Calculated properties

monoclinic Tl3OF in P21/m was studied in DFT-HSE06, where its computed least direct gap equals 1.45 eV, its computed band gap with spin-orbit coupling equals 1.02 eV and its computed least direct gap with spin-orbit coupling equals 1.36 eV. Within r2SCAN+U, trigonal KPuSnF6 in P3 is found to have an energy of formation of -3.33 eV/atom. Within DFT-r2SCAN, tetragonal La2MoO6 in I41/acd is found to have a gap slope with pressure of -47.6 meV/GPa, a computed gap slope with log volume of 4.93 eV, a computed least direct gap slope with log volume of 4.04 eV and a hydrostatic bulk modulus of 104 GPa. hexagonal ZrCuAl in P-62m was studied in DFT-r2SCAN, where its states at the Fermi level equals 0.36 per eV per atom. Within r2SCAN+rVV10, orthorhombic Na2LiHgBr5 in Cmc21 is found to have a nearest neighbours (Li–Br) of 2.45 Å, a nearest neighbours (Hg–Br) of 2.71 Å and a nearest neighbours (Na–Br) of 2.97 Å. Within DFT-r2SCAN, triclinic KAlSi3O8 in P-1 is found to have a hole mass (along [111]) of 3.1 m_e and a hole mass (at 2° from [10−1]) of 41 m_e. Within DFT-r2SCAN, Sc6PS5 in C2/m is found to have an elastic constant (C11) of 179 GPa, an elastic constant (C12) of 55.6 GPa, an elastic constant (C13) of 70.1 GPa, an elastic constant (C22) of 176 GPa, an elastic constant (C23) of 71.0 GPa and an elastic constant (C33) of 159 GPa. Within DFT-r2SCAN, monoclinic La6Ru2Rh in C2/m is found to have a magnetisation of 0.019 T and a spin polarisation at Fermi level of 17 %. monoclinic MnSbSe2I in C2/m was studied in r2SCAN+rVV10, where its bulk modulus equals 36 GPa. Within DFT-HSE06, monoclinic Hg7P4Br6 in P21/c is found to have a computed band gap of 2.41 eV. monoclinic WMoC in P21/c was studied in DFT-r2SCAN, where its unscreened plasma energy of free electrons equals 4.68 eV, its least unscreened plasma energy over polarisations equals 4.08 eV, its plasmonic quality −ε1/ε2 at 633 nm equals 0.04, its sunlight absorbed by an opaque piece equals 37 %, its daylight through a 10 nm film equals 20 % and its width of hyperbolic range equals 0.00 eV. TaTe3 in Cmcm was studied in r2SCAN+rVV10 (remark: metallic, and in good metals electrons carry most of the heat), where its electronic thermal conductivity by Wiedemann Franz at 300 K (r2SCAN) equals 12 W/(m K), its bulk over shear modulus equals 1.53, its longitudinal sound speed equals 3.00 km/s, its transverse sound speed equals 1.77 km/s, its mean sound speed equals 1.96 km/s, its Debye temperature equals 195 K and its minimum lattice thermal conductivity equals 0.41 W/(m K). rhombohedral Tl2SrCaCl6 in R3 was studied in r2SCAN shifted to the HSE06 gap+SOC, where its onset of direct absorption at 1 per μm equals 5.13 eV, its computed onset above band gap equals 0.10 eV, its onset of direct absorption at 10 per μm equals 5.15 eV, its direct absorption at 589 nm equals 0.00 per μm and its efficiency of an ideal solar cell 0.5 μm thick by direct absorption equals 0.0 %. cubic CsAg3ZrSe4 in P-43m was studied in r2SCAN+rVV10 shifted to the HSE06 gap, where its refractive index at long wavelengths equals 2.25, its electronic permittivity equals 5.07, its refractive index at 589 nm equals 2.40, its onset of direct absorption at 1 per μm equals 2.90 eV, its computed onset above band gap equals 0.81 eV and its onset of direct absorption at 10 per μm equals 3.75 eV. Within DFT-r2SCAN, rhombohedral Pd3Zn2Al2 in R-3m is found to have a nearest neighbours (Pd–Al) of 2.50 Å and a nearest neighbours (Pd–Zn) of 2.56 Å. orthorhombic ScFe10Si2 in Immm was studied in DFT-r2SCAN, where its log moment slope with log volume equals 0.90 and its hydrostatic bulk modulus equals 144 GPa. triclinic C10H21ClCuN3Si in P-1 was studied in r2SCAN+rVV10 shifted to the HSE06 gap, where its refractive index at 589 nm (at 17° from c) equals 1.64, its refractive index at 589 nm (at 60° from a) equals 1.70 and its refractive index at 589 nm (at 36° from b) equals 1.74. Within DFT-r2SCAN, monoclinic Na4MgSi2Se6 in C2 is found to have an elastic constant (C44) of 17.2 GPa, an elastic constant (C55) of 22.3 GPa, an elastic constant (C66) of 20.3 GPa, an elastic constant (C15) of -0.7 GPa, an elastic constant (C25) of 2.8 GPa and an elastic constant (C35) of -0.2 GPa. orthorhombic AgZr2F11 in Ibam was studied in DFT-r2SCAN, where its gap slope with pressure equals 40.5 meV/GPa, its computed gap slope with log volume equals -1.72 eV, its computed least direct gap slope with log volume equals -1.69 eV and its hydrostatic bulk modulus equals 42.6 GPa. Within r2SCAN+rVV10, the 119Sn Mössbauer spectrum of tetragonal CsTlSnCl4 in I4mm is found to have an isomer shift against CaSnO3 or SnO2 (Sn) of 4.12 mm/s, a quadrupole splitting (Sn) of 0.32 mm/s, a field gradient Vzz (Sn) of -3.91 ×10²¹ V/m² and a field gradient's asymmetry (Sn) of 0.00. cubic YMg2In in F-43m was studied in DFT-r2SCAN, where its states at the Fermi level equals 0.27 per eV per atom. 1:2 ordered perovskite Ba3ZnTa2O9 was studied in DFT-r2SCAN, where its mean Bader charge (Ba) equals 1.59 e, its mean Bader charge (Zn) equals 1.40 e, its mean Bader charge (Ta) equals 2.95 e and its mean Bader charge (O) equals -1.34 e. Within DFT-r2SCAN, orthorhombic Ca2Pt3Al9 in Cmcm is found to have a reflectance (450 nm) of 55 %, a reflectance (550 nm) of 53 %, a reflectance (633 nm) of 52 % and a reflectance (650 nm) of 52 %. tetragonal CaGeAs in P4/nmm was studied in DFT-r2SCAN, where its interband ε2 (3 eV) equals 9.4 and its interband ε2 (5 eV) equals 12. K2PbCd2Te4 in C2/m was studied in r2SCAN shifted to the HSE06 gap+SOC, where its refractive index at 589 nm (at 34° from a) equals 3.28, its refractive index at 589 nm (at 14° from c) equals 3.40 and its refractive index at 589 nm (along b) equals 3.52. Within r2SCAN+rVV10, rhombohedral Zr2BBr2 in R-3m is found to have an interband ε2 (0.5 eV) of 0.00, an interband ε2 (0.75 eV) of 0.04, an interband ε2 (1 eV) of 0.70, an interband ε2 (1.25 eV) of 2.5, an interband ε2 (1.5 eV) of 5.0 and an interband ε2 (2 eV) of 4.1. MnPO3F·2H2O in P-1 was studied in r2SCAN+U+rVV10, where its energy of formation equals -1.83 eV/atom. orthorhombic VNiAs in Pnma was studied in DFT-r2SCAN, where its field gradient Vzz (V) equals -1.50 ×10²¹ V/m², its field gradient's asymmetry (V) equals 0.49, its quadrupole coupling size (V) equals 1.88 MHz, its highest NQR line (V) equals 0.394 MHz, its field gradient Vzz (Ni) equals 1.41 ×10²¹ V/m² and its field gradient's asymmetry (Ni) equals 0.55. BN2H7 in Pbcn was studied in r2SCAN+rVV10, where its field gradient Vzz (B) equals 1.49 ×10²¹ V/m², its field gradient's asymmetry (B) equals 0.21, its quadrupole coupling size (B) equals 1.46 MHz and its highest NQR line (B) equals 0.736 MHz. orthorhombic SrMg2Ir in Cmcm was studied in DFT-r2SCAN, where its plasma frequency equals 3.97 eV, its rms Fermi velocity equals 5.43 ×10⁵ m/s, its resistivity times mean free path equals 18.6 ×10⁻¹⁶ Ω m², its lowest plasma frequency equals 3.56 eV, its highest plasma frequency equals 4.48 eV and its resistivity times mean free path along best axis equals 16.6 ×10⁻¹⁶ Ω m². cubic Ca2PtAg in Fm-3m was studied in DFT-r2SCAN, where its nearest neighbours (Ca–Ag) equals 3.08 Å and its nearest neighbours (Ca–Pt) equals 3.08 Å. orthorhombic BaSnBi in Immm was studied in r2SCAN+rVV10, where its colour CIELAB (L*) equals 70, its colour CIELAB (a*) equals 0.00, its colour CIELAB (b*) equals -4 and its colour CIELAB (C*) equals 4.